PbSr2C3O9 (space group C2) by GGA-PBEsol (remark: doubtful: the cell and its end members may not have kept one structure) => excess enthalpy over a mechanical mixture of R32 PbCO3 and R32 SrCO3 -2.861 meV per atom